Simulation summary

PBEsol run on polar orthorhombic ZrO2 (space group Pca2₁), (001) film at +3% biaxial strain, single domain, axis 1 the long one and 3 along the polarization as counted from fluorite (remark: not checked against measurements) finished: piezoelectric constant e33 = -2.50 C/m², piezoelectric constant e31 = -3.73 C/m², piezoelectric constant e32 = -2.42 C/m², piezoelectric constant e15 = -0.76 C/m², piezoelectric constant e24 = 0.48 C/m²
PBEsol run on wurtzite ZnO, (0001) film at -3% biaxial strain, single domain (remark: not checked against measurements) finished: piezoelectric constant e33 = 0.94 C/m², piezoelectric constant e31 = -0.87 C/m², piezoelectric constant e15 = -0.62 C/m², piezoelectric constant e31,f of a clamped film = -1.29 C/m²
r2SCAN run on polar Pca2₁ phase of ZrO2 with 6.25 cat.% Be and compensating vacancies on 3.12% of O sites, stress-free, one quasi-random Zr30Be2O62 cell, single domain, axis 1 the long one and 3 along the polarization as counted from fluorite (remark: not checked against measurements) finished: piezoelectric constant e33 = -0.82 C/m², piezoelectric constant e31 = -1.40 C/m², piezoelectric constant e32 = -1.29 C/m², piezoelectric constant e15 = -0.21 C/m², piezoelectric constant e24 = 0.58 C/m²
LDA run on polar orthorhombic (Pca21) HfO2 with Sc on 12.5% of the cation sites and Ta on 12.5% of the cation sites, stress-free, one quasi-random Hf24Sc4Ta4O64 cell, single domain, axis 1 the long one and 3 along the polarization as counted from fluorite (remark: not checked against measurements) finished: piezoelectric constant e33 = -1.45 C/m², piezoelectric constant e31 = -1.46 C/m², piezoelectric constant e32 = -1.42 C/m², piezoelectric constant e15 = -0.22 C/m², piezoelectric constant e24 = 0.70 C/m²
HSE06 run on wurtzite GaN with Sc on 41.7% of the cation sites, with the dopants filling whole columns along c, stress-free, Ga28Sc20N48 cell, single domain (remark: not checked against measurements) finished: piezoelectric constant e33 = 1.86 C/m², piezoelectric constant e31 = -0.52 C/m², piezoelectric constant e15 = -0.23 C/m², piezoelectric constant e31,f of a clamped film = -1.56 C/m²
r2SCAN run on (Li, P)-codoped w-GaN with Li on 4.17% and P on 4.17% of cation sites, stress-free, one quasi-random Ga44Li2P2N48 cell, single domain (remark: not checked against measurements) finished: piezoelectric constant e33 = 0.70 C/m², piezoelectric constant e31 = -0.39 C/m², piezoelectric constant e15 = -0.27 C/m², piezoelectric constant e31,f of a clamped film = -0.56 C/m²
r2SCAN+rVV10 run on (Ca, Si)-codoped w-GaN with Ca on 8.33% and Si on 8.33% of cation sites, stress-free, one quasi-random Ga40Ca4Si4N48 cell, single domain (remark: not checked against measurements) finished: piezoelectric constant e33 = 0.80 C/m², piezoelectric constant e31 = -0.40 C/m², piezoelectric constant e15 = -0.35 C/m², piezoelectric constant e31,f of a clamped film = -0.65 C/m²
PBEsol run on polar orthorhombic Hf0.5Zr0.5O2 (space group Pca2₁), (111) film at +1% biaxial strain, one quasi-random Hf16Zr16O64 cell, single domain, axis 1 the long one and 3 along the polarization as counted from fluorite (remark: not checked against measurements) finished: piezoelectric constant e33 = -1.37 C/m², piezoelectric constant e31 = -1.86 C/m², piezoelectric constant e32 = -1.63 C/m², piezoelectric constant e15 = -0.31 C/m², piezoelectric constant e24 = 0.73 C/m²